When a surface Co atom (bonded to 9 Co, and to C of the adsorbate; 0.1 Å above the adsorbate-free surface's top heavy atom; one of 3 alike) beside the adsorbed product of the step NMe2* → NMe* + CH3* (earlier: NMe2 is adsorbed alone) on clean Co(0001) (1.19 nm⁻² coverage) is calculated with r²SCAN on r²SCAN+rVV10 geometries (remark: the product may have lower forms), the initial-state Bader charge of Co (no core hole) is 0.11 e, the Q_Bader of Co (final state, incl. core-hole charge) is -0.01 e, the ground-state local spin moment of Co is 1.83 μ_B and the Co local magnetic moment (spin part, with core hole) is 0.50 μ_B.